Computed values

*CH3CH(CH3)OH → *CH3CH(CH2)OH + *H on Mo(110) predosed with fluorine to 10.7 atoms nm⁻², surface cell area 1.12 nm² by harmonic transition-state theory on RPBE//rev-vdW-DF2 (remark: the layer has a lower arrangement that the search missed; the layer rearranges into a higher form than its reference, and a lower one may exist; any barrier to entering the layer is left out; may be too fast, as any rise to the separated fragments isn't counted) → base-10 logarithm of the reaction probability per incident gas molecule at 300 °C, if not blocked by the layer -14.3
Ti(CH3)Cl3* → Ti(CH2)Cl3* + H* on Si-terminated C54-TiSi2(111) with 5.9 I/nm² preadsorbed, surface cell area 1.36 nm² by harmonic transition-state theory on RPBE//rev-vdW-DF2 (remark: the layer has a lower arrangement that the search missed; the surface itself rearranges; may be too fast, as any rise to the separated fragments isn't counted) → base-10 logarithm of the reaction probability per incident gas molecule at 300 °C, if not blocked by the layer -31.6
reaction Ru(PhEt)(chd)* → Ru(chd)* + PhEt* on Ru(0001) precovered with 7.5 CO per nm², 1.59 nm² cell, PhEt: ethylbenzene, chd: 1,3-cyclohexadiene by harmonic transition-state theory on RPBE//rev-vdW-DF2 (remark: any barrier to entering the layer is left out; DFT didn't follow the whole path; the saddle is mainly another motion than the bond's breaking; may be too fast, as any rise to the separated fragments isn't counted) → base-10 logarithm of the reaction probability per incident gas molecule at 300 °C, if not blocked by the layer -35.8
the reaction Rh(cod)(Cp)* → Rh(cyclo[CH2CH2CHCHCH2CHCHCH])(Cp)* + H* on Rh(211) precovered with 7.9 O per nm², 1.78 nm² cell, cod: 1,5-cyclooctadiene by harmonic transition-state theory on optB88-vdW//rev-vdW-DF2 (remark: the same calculation in rev-vdW-DF2 missed its lab check on clean surfaces' barriers; the barrier may be too high, as the path starts above the reactants' lowest state; the layer rearranges into a higher form than its reference, and a lower one may exist; may be too fast, as any rise to the separated fragments isn't counted) → base-10 logarithm of the reaction probability per incident gas molecule at 300 °C, if not blocked by the layer -5.7
H loss from adsorbed AlH(CH3)2 to give Al(CH3)2* and H* on the Al/Sc termination of Al3Sc(111) after preadsorption of 4.3 N(CH3)2/nm², surface cell area 1.16 nm² by harmonic transition-state theory on r²SCAN+rVV10//rev-vdW-DF2 (remark: the same calculation in rev-vdW-DF2 missed its lab check on clean surfaces' barriers; any barrier to entering the layer is left out) → base-10 logarithm of the reaction probability per incident gas molecule at 300 °C, if not blocked by the layer 0.0
the reaction Ta(CH3)3Cl2* → Ta(CH2)(CH3)2Cl2* + H* on Si-terminated TaSi2(10-12) precovered with 17.7 Ta per nm², 1.53 nm² cell by harmonic transition-state theory on rev-vdW-DF2 (remark: this method missed its lab check on clean surfaces' barriers; the layer has a lower arrangement that the search missed; may be too fast, as any rise to the separated fragments isn't counted) → log10 of the reaction probability per incident gas molecule at 300 °C 0.0
the reaction SiH3N(CH3)2* → N(CH3)2* + SiH3* on Ru/Si-terminated CsCl-type RuSi(110) precovered with 2.1 tmm per nm², 0.97 nm² cell, tmm: trimethylenemethane by harmonic transition-state theory on optB88-vdW//rev-vdW-DF2 (remark: the same calculation in rev-vdW-DF2 missed its lab check on clean surfaces' barriers; the layer rearranges into a higher form than its reference, and a lower one may exist; only an estimate, as no saddle converged; may be too fast, as any rise to the separated fragments isn't counted) → base-10 logarithm of the reaction probability per incident gas molecule at 300 °C, if not blocked by the layer -5.2
Cu(acac)2* → Cu(CH3C(O)CHC(CH2)O)(acac)* + H* step on Al-terminated θ-CuAl2(001) with 2.7 CH3CH(CH2)CH3 per 100 Å² preadsorbed, 1.83 nm² cell, acac: acetylacetonate by harmonic transition-state theory on RPBE//rev-vdW-DF2 (remark: the surface itself rearranges; the layer rearranges into a higher form than its reference, and a lower one may exist; the search may have missed a lower arrangement of the layer; may be too fast, as any rise to the separated fragments isn't counted) → base-10 logarithm of the reaction probability per incident gas molecule at 300 °C, if not blocked by the layer -17.0
reaction IrCp(CO)2* → Ir(cyclo[CCHCHCHCH])(CO)2* + H* on Ir(211) precovered with 5.5 H per nm², surface cell area 1.82 nm² by harmonic transition-state theory on RPBE//rev-vdW-DF2 (remark: may be too fast, as any rise to the separated fragments isn't counted) → base-10 logarithm of the reaction probability per incident gas molecule at 300 °C, if not blocked by the layer -0.2
the reaction SiH2I2* → SiHI2* + H* on Co/Si-terminated CoSi(100) precovered with 0.6 iPr-dad per nm², 1.56 nm² cell, iPr-dad: 1,4-diisopropyl-1,4-diazabutadiene by harmonic transition-state theory on rev-vdW-DF2 (remark: this method missed its lab check on clean surfaces' barriers) → base-10 logarithm of the reaction probability per incident gas molecule at 300 °C, if not blocked by the layer 0.0
the reaction SiI3N(CH3)2* → N(CH3)2* + SiI3* on Si-terminated HfSi(210) (axes b < c < a) by harmonic transition-state theory on RPBE//rev-vdW-DF2 (remark: it probably has a faster way to split; only an estimate, as no saddle converged) → log10 of the reaction probability per incident gas molecule at 300 °C -3.7
reaction Ni(CH2CHCH2)(Cp)* → Ni(CH2CHCH2)* + (Cp)* on Ni/Si-terminated NiSi(111) precovered with 3.5 CH3 per nm², surface cell area 1.16 nm² by harmonic transition-state theory on r²SCAN+rVV10//rev-vdW-DF2 (remark: the same calculation in rev-vdW-DF2 missed its lab check on clean surfaces' barriers; the barrier may be far too high, as the path may not begin at the reactant's lowest pose; the layer rearranges into a higher form than its reference, and a lower one may exist; may be too fast, as any rise to the separated fragments isn't counted) → base-10 logarithm of the reaction probability per incident gas molecule at 300 °C, if not blocked by the layer -1.6
elementary step Co(CO)3(NO)* → Co(CO)3* + NO* over the Si termination of CoSi2(111) in the presence of preadsorbed hydrogen (8.1 atoms/nm²), surface cell area 1.12 nm² by harmonic transition-state theory on RPBE//rev-vdW-DF2 (remark: counts from the reactant's rearranged layer; the top may be too high, as its layer is in a higher form than the reactant's; any barrier to entering the layer is left out; DFT didn't follow the whole path; may be too fast, as any rise to the separated fragments isn't counted) → base-10 logarithm of the reaction probability per incident gas molecule at 300 °C, if not blocked by the layer -18.1
the reaction SiH3N(CH3)2* → SiH2N(CH3)2* + H* on Ni-terminated δ-Ni2Si(100) (axes b < a < c) precovered with 5.7 CO per nm², 1.05 nm² cell by harmonic transition-state theory on r²SCAN+rVV10//rev-vdW-DF2 (remark: the same calculation in rev-vdW-DF2 missed its lab check on clean surfaces' barriers; the layer rearranges into a higher form than its reference, and a lower one may exist; may be too fast, as any rise to the separated fragments isn't counted) → base-10 logarithm of the reaction probability per incident gas molecule at 300 °C, if not blocked by the layer 0.0
Si2H6(a) → SiH3SiH2(a) + H(a) on Si-terminated t-WSi2(112) predosed to a coverage of 16.9 F atoms/nm², surface cell area 1.24 nm² by harmonic transition-state theory on RPBE//rev-vdW-DF2 (remark: the layer has a lower arrangement that the search missed; the surface itself rearranges; counts from the reactant's rearranged layer; the top may be too high, as its layer is in a higher form than the reactant's; may include a further rebuilding of the surface) → base-10 logarithm of the reaction probability per incident gas molecule at 300 °C, if not blocked by the layer -24.7
SiH3N(CH3)2* → SiH2N(CH3)2* + H* on Br-precovered, Si-terminated NbSi2(10-12) (6.5 Br/nm²), surface cell area 1.53 nm² by harmonic transition-state theory on RPBE//rev-vdW-DF2 (remark: the surface itself rearranges; the layer rearranges into a higher form than its reference, and a lower one may exist; getting through the layer probably has a higher barrier; may be too fast, as any rise to the separated fragments isn't counted) → base-10 logarithm of the reaction probability per incident gas molecule at 300 °C, if not blocked by the layer -23.3
the reaction PtCl2(CO)2* → PtCl2(CO)* + CO* on Si-terminated PtSi(011) (axes b < a < c) precovered with 3.8 N(CH3)2 per nm², 1.58 nm² cell by harmonic transition-state theory on rev-vdW-DF2 (remark: this method missed its lab check on clean surfaces' barriers; any barrier to entering the layer is left out; DFT didn't follow the whole path; may be too fast, as any rise to the separated fragments isn't counted) → base-10 logarithm of the reaction probability per incident gas molecule at 300 °C, if not blocked by the layer -0.5
reaction Si2H6* → SiH3SiH2* + H* on Si-terminated Mo3Si(110) precovered with 3.0 CO per nm², surface cell area 1.35 nm² by harmonic transition-state theory on optB88-vdW//rev-vdW-DF2 (remark: the same calculation in rev-vdW-DF2 missed its lab check on clean surfaces' barriers; the saddle has no imaginary mode on a rigid slab) → base-10 logarithm of the reaction probability per incident gas molecule at 300 °C, if not blocked by the layer 0.0
the reaction Rh(CH2CHCH2)(CO)2* → Rh(CO)2* + CH2CHCH2* on Si-terminated MnP-type RhSi(011) (axes b < a < c) precovered with 7.6 CH3 per nm², 1.58 nm² cell by harmonic transition-state theory on RPBE//rev-vdW-DF2 (remark: the saddle has no imaginary mode on a rigid slab; the layer rearranges into a higher form than its reference, and a lower one may exist; the search may have missed a lower arrangement of the layer; may be too fast, as any rise to the separated fragments isn't counted) → base-10 logarithm of the reaction probability per incident gas molecule at 300 °C, if not blocked by the layer -31.4
the reaction SiCl4* → SiCl3* + Cl* on Si-terminated tetragonal MoSi2(112) precovered with 14.5 F per nm², 1.24 nm² cell by harmonic transition-state theory on rev-vdW-DF2 (remark: this method missed its lab check on clean surfaces' barriers; the layer has a lower arrangement that the search missed; the saddle has no imaginary mode on a rigid slab; the surface itself rearranges; may include a further rebuilding of the surface; the saddle is mainly another motion than the bond's breaking; may be too fast, as any rise to the separated fragments isn't counted) → base-10 logarithm of the reaction probability per incident gas molecule at 300 °C, if not blocked by the layer -29.3
reaction Ru(tmm)(CO)3* → Ru(CH2C(CH)CH2)(CO)3* + H* on Al/Ru-terminated RuAl(110), tmm: trimethylenemethane by harmonic transition-state theory on optB88-vdW//rev-vdW-DF2 (remark: the same calculation in rev-vdW-DF2 missed its lab check on barriers) → log10 of the reaction probability per incident gas molecule at 300 °C 0.0